Calculated properties

In experiments on TiS2 (CdI2 type, P-3m1), the band gap is 0.3 eV (single crystal). Calculations on cubic TiS2 with HSE06 yield a computed band gap of 0.2 eV.
With HISS, we obtain for monoclinic Ag2Au6GeSb (#5) a computed band gap of 0.0 eV.
Calculations on trigonal ZrSn2PtS8 (#156) (+1% strain applied along the [1-100] axis) with HSE06 yield a computed band gap of 1.4 eV.
Calculations on tetragonal ZrSi5N8 (#82) with GW (G0W0 from r²SCAN) yield a computed band gap of 4.7 eV.
Calculations on orthorhombic Ru2BC3 (#42) with LDA yield a computed band gap of 0.0 eV.
Measurements on MgTi2O5 (Cmcm) find a band gap of 3.6 eV (298 K). Calculations on karrooite (MgTi2O5) (#63) with PBEsol yield a computed band gap of 2.8 eV.
Calculations on triclinic SrSbVO5 (#2) (-1% (100) biaxial strain) with HSE06 yield a computed band gap of 3.5 eV.
With HSE12s+SOC, we obtain for orthorhombic Al5PAs3Sb (#44) a computed band gap of 1.5 eV.
With r²SCANh, we obtain for trigonal Hf2SnS5Se (#156) ((0001) biaxial strain, ε∥ = +3%, ε⊥ = 0) a computed band gap of 1.6 eV.
In the lab, TlPbI3 (Cmcm) shows a band gap of 2.3 eV. With WC, we obtain for orthorhombic TlPbI3 (#63) a computed band gap of 2.0 eV.
With HSE06, we obtain for orthorhombic MgV2O5 (#63) (+2.4% strain applied along the [001] axis) a computed band gap of 3.4 eV.
Calculations on monoclinic Na5BiO5 (#12) with TASK yield a computed band gap of 2.1 eV.
With r2SCAN, we obtain for hexagonal TiCu2Al (#194) (+0.75% (0001) biaxial strain) a computed band gap of 0.0 eV.
With SOGGA, we obtain for CoNiAg2 (P-6m2) a computed band gap of 0.0 eV.
Calculations on trigonal MgLaNi2Al2 (#164) (in the MgLaNi2Ga2 lattice) with LAK yield a computed band gap of 0.0 eV.
Calculations on orthorhombic LiGeNO (#59) (in the LiSnNO lattice) with HSE06 yield a computed band gap of 1.9 eV.
Calculations on tetragonal Tl2CoSnTe4 (#121) with HSE06 yield a computed band gap of 0.9 eV.
Calculations on rhombohedral SrCa3Hf4Sb8 (#166) (at 6 gigapascals) with SG4 yield a computed band gap of 0.0 eV.
With WC, we obtain for orthorhombic Ba4Zn3Al (#25) (+0.75% shear deformation between [100] and [001]) a computed band gap of 0.0 eV.
With PBEsol0, we obtain for C7H3F2N (P21/m) (at 1.5 GPa) a computed band gap of 5.1 eV.
With LAK, we obtain for Ba2ZrSnS6 (Pmn21) a computed band gap of 2.0 eV.
With OFR2, we obtain for rhombohedral KScIn2Br6 (#146) (at 3 gigapascals) a computed band gap of 2.6 eV.
With r²SCAN0, we obtain for Sr4Bi2Se (I4/mmm) a computed band gap of 1.5 eV.
With LDA, we obtain for tetragonal Zr2InGe (#123) (in the Ti2InGe lattice) a computed band gap of 0.0 eV.